| Compound | Case | Method | Remark | Result |
|---|---|---|---|---|
| Σ83 (992)[1-10] symmetric tilt grain boundary in bcc Ta | - | PBEsol + SOC + Landauer transport | the same calculation in r2SCAN missed its lab check; may depend on the cell's size | specific resistance 0.604 fΩ m²; mean electron reflection probability 51.4 %; Landauer conductance per area 0.8508 ×10¹⁵ S/m² |
| Σ21 (541)[-111] symmetric tilt grain boundary in fcc Rh | - | LAK + Landauer transport | the same calculation in r2SCAN missed its lab check; a lower structure may exist | specific resistance 0.298 fΩ m²; mean electron reflection probability 41.1 %; Landauer conductance per area 1.378 ×10¹⁵ S/m² |
| bcc W(110)/O (45.8 atoms/nm²)/bcc W(110) interface | layers listed bottom to top, close-packed directions aligned | PBEsol + SOC + Landauer transport | the same calculation in r2SCAN missed its lab check on sharp joins of pure metals; an idealized interface; a lower structure may exist | specific resistance 79.3 fΩ m²; mean electron reflection probability 98.3 %; Landauer conductance per area 0.01241 ×10¹⁵ S/m² |
| 56.4° [111] asymmetric tilt grain boundary (5̄ 9 4̄)/(1̄8 7 11) in fcc Cu | - | LAK + Landauer transport | the same calculation in r2SCAN missed its lab check; a lower structure may exist; may depend on the cell's size; may not be converged | specific resistance 0.159 fΩ m²; mean electron reflection probability (incident from the (-5 9 -4) grain) 15.0 %; mean electron reflection probability (incident from the (-18 7 11) grain) 15.5 %; Landauer conductance per area 0.9571 ×10¹⁵ S/m² |